Simulation summary

compound & symmetry & system & method & remark & result & lab value \\
\hline
GeSe2 & I-42d & neutral Ge vacancy, 24-atom cell & DFT (PBE) & - & mean outward relaxation of the nearest neighbours around the defect -0.654 Å; maximum host-atom displacement Δr$_{max}$ 0.910 Å & - \\
rock-salt PbTe & Fm-3m & Sb substituting for Pb, 12.5% Sb & DFT (r2SCAN) & doubtful: the moment doesn't fit the electron count, so bands are partly filled on this k-mesh & total spin moment per cell 0.773 Bohr magnetons; largest local magnetic moment (spin contribution) 0.181 Bohr magnetons & - \\
V3Ga & Cmmm & (010) surface, 4.2 Å film & DFT (PBE) & - & mean nearest-neighbor separation 2.430 Å; geometric slab thickness excluding atomic radii 2.357 Å; separation of the closest pair of atoms 2.352 Å & - \\
tetragonal Ag$_{3}$Br$_{2}$I (110) surface & I4/mmm & 8.7 Å thick & DFT (PBEsol) & - & E$_{surf}$ 0.17 J m⁻² & - \\
rhombohedral ordered Cd$_{0.5}$Zn$_{0.5}$Se (11-20) surface & R3m & 4.1 Å thick & HSE06@PBE & - & electron affinity χ 3.44 eV & - \\
orthorhombic CdZnSiO$_{4}$ & I2$_{1}$2$_{1}$2$_{1}$ & substitutional indium impurity at the silicon site (InSi), substitution level 1/4 & PBE+D3 & - & computed widest band gap in the vicinity of the Fermi level 1.709 eV; computed E$_{LUMO}$ − E$_{HOMO}$ 0.000 eV & - \\
rhombohedral BiAsSeTe$_{2}$ & R3m & 2D sheet, 1L & r2SCAN+D4 & doubtful & electron affinity χ 4.38 eV & - \\
monoclinic ordered Hf$_{0.5}$Ti$_{0.5}$Si$_{2}$ (001) surface & P2/c & 12.1 Å thick & PET-OMat-S (machine-learned potential) & - & E$_{surf}$ 1.62 J m⁻² & - \\
tetragonal Zr$_{2}$Co$_{2}$BiSb & P-4m2 & - & DFT (PBEsol) & - & crystallographic density D$_{x}$ 9.319 g/cm^3; mean nearest-neighbor separation 2.626 Å; mean nearest-neighbour (NN) distance of bismuth for a coordination number of 4 2.656 Å; mean nearest-neighbour (NN) distance of antimony for a coordination number of 4 2.611 Å & - \\
hexagonal rhenium diboride (10-10) surface & - & 5.0 Å thick & DFT (PBEsol) & - & E$_{surf}$ 3.42 J m⁻² & - \\
cubic ordered AlAs$_{0.25}$P$_{0.75}$ & P-43m & - & DFT (LDA) & - & cell volume per atom 20.7 Å³ per atom & - \\
monoclinic CaGa$_{2}$C$_{2}$ (110) surface & P2/m & 7.7 Å thick & DFT (PBE) & doubtful & density of states N(E) averaged over approximately E$_{F}$ ± 0.2 eV 0.268 states/eV per atom & - \\
hexagonal germanium monotelluride (10-10) surface & P6$_{3}$/mmc & 18.4 Å thick & DFT (PBE) & doubtful & density of states N(E) averaged over approximately E$_{F}$ ± 0.2 eV 0.179 states/eV per atom & - \\
monoclinic ordered Hf$_{0.5}$Ti$_{0.5}$Se$_{2}$ (010) surface & P2$_{1}$/m & 7.7 Å thick & DFT (LDA) & doubtful: it includes the strain energy of another functional's geometry & E$_{surf}$ 0.72 J m⁻² & - \\
ZrAg5Sn2 & Pmm2 & Cd substituting for Sn (site 1 of 2), 1 in 8 & DFT (LDA) & doubtful: it includes the strain energy of another functional's geometry & substitutional energy -0.02 eV & - \\
orthorhombic TiNbO$_{4}$ (100) surface & Cmmm & 13.1 Å thick & DFT (PBEsol) & - & density of states N(E) averaged over approximately E$_{F}$ ± 0.2 eV 0.468 states/eV per atom & - \\
trigonal ordered ZrSe$_{0.5}$Te$_{1.5}$ & P3m1 & neutral native selenium interstitial (Se$_{i}$), supercell size: 24 atoms, reference: pure elements & DFT (LDA) & doubtful: it includes the strain energy of another functional's geometry & formation energy E$_{f}$ 0.32 eV & - \\
orthorhombic Fe$_{2}$CoNi & Imm2 & - & DFT (r2SCAN) & - & density of states N(E) averaged over approximately E$_{F}$ ± 0.2 eV 0.829 states/eV per atom; average v$_{F}$ 2.874 10⁵ m/s; electron spin polarization in an energy window around E$_{F}$ -68.94 %; largest local magnetic moment (spin contribution) 2.846 Bohr magnetons & - \\
AlAs & - & (110) film, about 12 Å thick, with P for the outermost As & PBE0@PBE & - & computed E$_{gap}$ 2.34 eV & - \\
B3 aluminum antimonide (110) surface & - & 10.8 Å thick & hybrid DFT (HSE06) & - & ionization potential (IP) 5.28 eV & ionisation energy 5.15 eV (single crystal, (110) face, photoelectric threshold) \\
β-germanium(IV) nitride & - & substitutional sulfur impurity at the nitrogen site (SN) (site 2 of 2), 12.5% S doping & DFT (PBEsol) & - & lattice constant a 8.425 Å; cell length c 3.187 Å; doped-site bond distance d$_{avg}$, averaged over the 3 nearest neighbours 2.288 Å; ΔV/V (per-atom volumes) 11.47 % & - \\
monoclinic FeMoSi$_{2}$ (100) surface & P2$_{1}$ & 9.3 Å thick & DFT (PBEsol) & - & magnetic moment per atom 0.26 μB per atom & - \\
monoclinic ordered Ni$_{2}$Ge$_{0.25}$Si$_{0.75}$ & Pm & substitutional gold impurity at the nickel site (AuNi) (site 7 of 8), 12.5% Au doping & DFT (PBEsol) & - & density of states N(E) averaged over approximately E$_{F}$ ± 0.4 eV 0.448 states/eV per atom & - \\
rhombohedral ordered Ge$_{0.125}$Si$_{0.875}$ & R3m & substitutional phosphorus impurity at the germanium site (PGe), substitution level 1/4 & DFT (PBEsol) & - & lattice constant a 3.855 Å; cell length c 37.53 Å; doped-site bond distance d$_{avg}$, averaged over the 4 nearest neighbours 2.344 Å; ΔV/V (per-atom volumes) -1.139 % & - \\